Simulation summary

[r²SCAN+rVV10] C4H14CdCl4N2(001) slab (P2_1/c), top layer H (out of HCl), then Cl (out of HCl) and H: surface energy per unit area = 0.2 J/m2